First-principles data

| Formula | Method | Remark | Activation barrier from the adsorbed reactant [eV] |
|---|---|---|---|
| CHNC* → CH* + CN* on Rh(111) | r2SCAN+rVV10//rev-vdW-DF2 | the same calculation in rev-vdW-DF2 missed its lab check; the slab's lower magnetic state isn't used | 0.58 |
| ring-opening reaction of cyclo[CCCH(O)CHCHCH]* to adsorbed CHCHCHCCCHO over Mo(110) | r2SCAN+rVV10//rev-vdW-DF2 | the same calculation in rev-vdW-DF2 missed its lab check | 0.92 |
| the reaction CH3CH2CHCH* → CH3CHCHCH* + H* on Si-terminated PtSi(011) (axes b < a < c) | optB88-vdW//rev-vdW-DF2 | the same calculation in rev-vdW-DF2 missed its lab check | 0.78 |
| conversion of the ring species cyclo[CCH(O)CH2CHCHCH]* to cyclo[CCH(O)CHCHCHCH]* with release of H* onto Ru(10-11) | rev-vdW-DF2 | this method missed its lab check | 0.40 |